Calculated properties

formula & space group & system & functional & remark & result \\
\hline
monoclinic Mn$_2$VPO$_7$ & Cm & - & r²SCAN & - & largest on-site spin moment 4.191 Bohr magnetons \\
beta-Co$_2$As$_2$O$_7$ (110) surface & C2/m & 14.9 Å film & HSE & - & largest on-site spin moment 2.736 Bohr magnetons \\
KCrO2 & C2/m & - & r2SCAN+SOC & - & largest on-site spin moment 2.835 Bohr magnetons; largest absolute orbital contribution to an atom's magnetic moment 0.026 Bohr magnetons \\
Na3LiWO5 & P-1 & neutral W-on-Na antisite (site 2 of 3), 40-atom cell & DD-PBE0 & doubtful: differences from other cells or methods may come from unequal k-meshes, smearings or other settings & largest on-site spin moment 1.279 Bohr magnetons \\
monoclinic HfVO$_4$ (001) surface & P2$_1$/c & 14.6 Å film & HSE & - & largest on-site spin moment 1.645 Bohr magnetons \\
orthorhombic Mg$_2$MnO$_3$ & Immm & - & GGA-PBEsol & doubtful: it relaxed to a cell whose proportions differ from the given one's by over 8% & largest on-site spin moment 4.152 Bohr magnetons \\
Ruddlesden-Popper Ba2ZrO4 & I4/mmm & Si substituting for O (next to 1 Zr), 1 in 20 & r²SCAN & doubtful & largest on-site spin moment 0.935 Bohr magnetons \\
PbMnBr4 & P2/m & sheet, 2 layers & r2SCAN+rVV10 & - & largest on-site spin moment 4.622 Bohr magnetons \\
orthorhombic CuGeO$_3$ & - & sheet, 2 layers & rVV10 & not the ground state & largest on-site spin moment 0.638 Bohr magnetons \\
cubic MoMnAs (110) surface & F$\bar{4}$3m & 11.9 Å film & GGA-PBEsol & - & largest on-site spin moment 1.352 Bohr magnetons \\
hexagonal CsGdS$_2$ & P6$_3$/mmc & - & BEEF-vdW & - & largest on-site spin moment 6.748 Bohr magnetons \\
orthorhombic SrH$_4$N$_2$ & Fddd & Sr-site Rb, 1 in 4 & rVV10 & - & largest on-site spin moment 0.106 Bohr magnetons \\